Simulation summary

compound, symmetry, system, theory, remark, electron affinity [eV]
MgAs2, -, "(001) film, about 8 Å thick, with Sb for the outermost As", PBEsol, -, 3.58
K2PtH4, P42/mnm, "(100) surface, 8.3 Å film", HSE06, -, 1.43
CsRbBr2F2(110) slab, I4mm, 11.8 Å film, r2SCAN, -, 3.16
GaAl2P2Sb, I-4m2, "(100) surface, 4.0 Å film", LDA, -, 3.86
TlSbO4(010) slab, Cmmm, 10.8 Å film, SOGGA, -, 6.97
Pb3Sn2STe4(11-20) slab, R3m, 4.4 Å film, LDA, -, 3.70
RbNbCl6(11-20) slab, R-3m, 14.4 Å film, OFR2, -, 5.10
NiTa2F12, P-1, "sheet, 2 layers", r2SCAN, -, 4.96
BaSr5O6(010) slab, C2/m, 11.0 Å film, r2SCAN, -, 1.04
YCuO3(010) slab, Pbcm, 6.1 Å film, r2SCAN, -, 4.86
BeZnS2(11-20) slab, Cm, 7.2 Å film, WC, -, 3.08
Ti2Pd2GaBi(110) slab, I-42d, 4.3 Å film, optB88-vdW, -, 4.16
Fr2Zn2Te3(010) slab, C2/m, 4.5 Å film, HSE12s, "doubtful: the cells may differ in a second way, such as a distortion that only some of them made, so their differences needn't come from the stated change", 2.06
Ba2MgB2S6(100) slab, C2/m, 14.9 Å film, MGGAC, -, 2.27
HgZn2S2Se(11-20) slab, P3m1, 6.0 Å film, PBEsol, -, 4.16
LiP(010) slab, P2_1/c, 12.3 Å film, HLE17, -, 5.10
RbK2I3(10-10) slab, P-3m1, 13.1 Å film, r2SCAN, -, 1.63
TiGeO4(100) slab, I-4m2, 3.7 Å film, HSE06, -, 4.08
HNiOCl, R3m, "(010) surface, 8.1 Å film", PBEsol, -, 5.61
NaAsS2(001) slab, C2/c, 11.0 Å film, HSE12, -, 3.55
Y4ScSb5(100) slab, I4/m, 9.6 Å film, r2SCAN, -, 4.13
MgY2HfO6, P21/c, "(010) surface, 8.5 Å film", r²SCAN+D3(BJ), -, 2.37
wolframite-type MgMoO4(010) slab, -, 17.1 Å film, HISS, -, 3.70
scheelite-type BaMoO4, I41/a, "(001) surface, 12.6 Å film", r2SCAN, -, 2.75